Compound	Symmetry	System	Theory	Density of states within about 0.4 eV of the Fermi level [states/eV per atom]
La8Ge5Bi	I-4	neutral Ge vacancy (site 1 of 2), 28-atom cell	DFT (LDA)	0.817